DFT results

YScO3 [P3m1, No. 156] / PBE+D3(BJ) / static dielectric constant 22.3; vs experiment: YScO3 (amorphous): static permittivity = 17 (film)
Au3NbSe4 [P-43m, No. 215] / DFT-r2SCAN (remark: doubtful) / static dielectric constant 8.5
hexagonal InGaO3 [P63/mmc], +1.5% uniaxial strain along [0001] / DFT-PBEsol / static dielectric constant 12.9
perovskite CsCdF3 / DFT-PBEsol / static dielectric constant 9.7
chalcopyrite AgAlTe2, +0.75% (001) biaxial strain / DFT-PBE (remark: doubtful) / static dielectric constant 11.0
ZrGeO4 [Cmmm, No. 65], under uniaxial strain of +1% in the [100] direction / DFT-PBEsol / static dielectric constant 24.4
W3S5Se [Cm] / PBE+D3(BJ) (remark: doubtful) / static dielectric constant 12.1
Li2PdO2 [Immm], -2.25% uniaxial strain along [010], other dimensions held / DFT-PBEsol / static dielectric constant 12.0
ordered BaZr0.5Ti0.5O3 [Amm2, No. 38] / DFT-PBE / static dielectric constant 46.4
rock-salt BaS [Fm-3m, No. 225] / DFT (LDA) / static dielectric constant 14.1; vs experiment: static permittivity = 11.3
zinc-blende GaN [F-43m, No. 216] / DFT-PBEsol / static dielectric constant 10.5; vs experiment: static permittivity = 9.4 (zincblende, 300 K)
Ga5ScN6 [P3m1, No. 156], at the lattice parameters of Ga5AlN6 / DFT-PBE / static dielectric constant 10.7
ordered Sc0.25Ga0.25Al0.5N [P3m1, No. 156] / DFT-PBE / static dielectric constant 10.8
wurtzite BeO [P63mc, No. 186], +3.6% biaxial strain in (0001), no Poisson relaxation / DFT-PBE / static dielectric constant 8.3; vs experiment: unstrained BeO (P63mc): static permittivity = 6.6
CdAl2HfO6 [P-3m1, No. 164], +1.5% (0001) biaxial strain / DFT-PBE / static dielectric constant 16.0
ordered Hf0.5Zr0.5GeO4 [Cm, No. 8], at the lattice parameters of HfZrTi2O8 / DFT-r2SCAN / static dielectric constant 14.3